DFT results

Calculations on cleavage of AlH(CH3)2* into Al(CH3)2* + H* on a RuAl(100) slab terminated by Al and pre-covered by 1.9 PF3 per nm² (A = 1.07 nm²) with RPBE//rev-vdW-DF2 (remark: it may split as it lands) yield an activation barrier from the adsorbed reactant of 0.87 eV.

Calculations on the loss of one H atom from adsorbed CH2CH to the Ir(100) surface, leaving C2H2* and H* with rev-vdW-DF2 (remark: this method missed its lab check) yield an activation barrier from the adsorbed reactant of 0.27 eV.

With RPBE//rev-vdW-DF2, we obtain for Br loss from SiBr2* to give SiBr* and Br* on the Si-terminated (10-12) facet of NbSi2 already carrying 15.6 Si adatoms per nm² (A = 1.53 nm²) (remark: the surface itself rearranges; an adsorbed state may be short-lived; the layer has a lower arrangement that the search missed; the layer is metastable) an activation barrier from the adsorbed reactant of 0.61 eV.

With r2SCAN+rVV10//rev-vdW-DF2, we obtain for CH3N(CH3)CH2CH2N* → CH3N(CH2)CH2CH2N* + H* on the Al-terminated Ni2Al3(10-11) surface (remark: the same calculation in rev-vdW-DF2 missed its lab check) an activation barrier from the adsorbed reactant of 1.38 eV.